First-principles data

The reaction [C3H6Cl2Si]H* + RuO4 → [C3H6Cl2Si]ORuO2(OH)* at a full inhibitor layer of trichloro(propyl)silane (bound by Si(nPr)Cl3 → SiC3H7Cl2* + Cl*; 2.0 per nm²) on clean Cu(111) surface (1.48 nm² cell, gas at 10 Pa) was studied in transition-state theory on rev-vdW-DF2//r²SCAN+rVV10 (remark: not checked against measurements; an unconfirmed saddle; with estimated vibrations), where its log10 of the forward rate constant from the adsorbed state (s⁻¹) at 250 °C equals 1.5.
Within RPBE//rev-vdW-DF2, the reaction Ni(iPr-amd)2* → Ni(CH3CH(CH2)NC(CH3)NCH(CH3)CH3)(iPr-amd)* + H* on Al/Ni-terminated NiAl(110) precovered with 8.5 H per nm² (1.64 nm² cell, iPr-amd: N,N'-diisopropylacetamidinate) (remark: the reactant is unbound in this method, so this means little) is found to have an intrinsic activation energy of the surface step, from the adsorbed reactant of 1.25 eV.
ion-pair production in the gas phase (e + SiBr$_4$ → SiBr$_3$⁺ + Br⁻ + e) was studied in B2GP-PLYP-D3(BJ)//ωB97X-D3(BJ) (remark: not checked against measurements), where its reaction threshold energy from thermochemistry at 0 K equals 8.04 eV.
Within r²SCAN-D4//ωB97X-D3(BJ), the gas-phase dissociative electron attachment e⁻ + VO(OMe)3 → V(OMe)3⁻ + O (remark: not checked against measurements) is found to have a reaction threshold energy from thermochemistry at 0 K of 6.21 eV.
gaseous Sb(vinyl) (name: vinylantimony) was studied in ωB97M-V//ωB97X-D3(BJ), where its Sb 5p AO contribution to the ionized MO (vertical ionization) equals 86 %, its C 2p AO contribution to the ionized MO (vertical ionization) equals 14 % and its root-mean-square radius of the orbital emptied on vertical ionisation equals 1.9 Å.
An O atom (neighbours Ga at 1.85 Å (which has 4 O), Ga at 1.87 Å (4 O), Zn at 2.09 Å (3 O); 3.16 Å from the defect) at an O vacancy (charge 0; the missing O was bonded to 1 In, 1 Ga and 2 Zn; nearest metals Zn at 1.6 Å, Ga at 1.8 Å, Zn at 1.8 Å, In at 2.9 Å and Zn at 3.4 Å) in amorphous InGaZnO_x (In/Ga/Zn molar ratio 2/1/2) was studied in r²SCAN with a full core hole (remark: such values missed their lab check; a learned potential made the glass), where its defect-induced shift of the same atom's O K-edge onset equals -0.38 eV and its change in oxygen K-edge X-ray absorption centroid energy from that of the same atom without the defect equals -0.01 eV.
Within LAK on r²SCAN geometries, an O atom (bonded to 2 Ga and 1 Zn; 2.86 Å from the defect) at an O vacancy holding two H (charge 0; as two H on metals; the missing O was bonded to 2 In and 1 Ga; nearest metals Ga at 1.8 Å, In at 2.3 Å, In at 2.4 Å, Ga at 3.2 Å and Ga at 3.4 Å) in low-density a-InGaZnO$_4$ model with ρ = 5.24 g·cm⁻³ (remark: such values missed their lab check; a learned potential made the glass) is found to have an oxygen-17 quadrupolar coupling C_Q of 4.90 MHz.
initially clean m-HfO$_2$(001) with 0.9 HCl/nm² adsorbed (rearranged structure) (1.05 nm² cell) was studied in r²SCAN+rVV10 (remark: from a provisional projection), where its mean ICOHP for Cl-Hf pairs where the added Cl binds to 2 Hf equals -3.16 eV and its mean Cl-Hf bond order (ICOBI) for added Cl bonded to 2 Hf equals 0.46.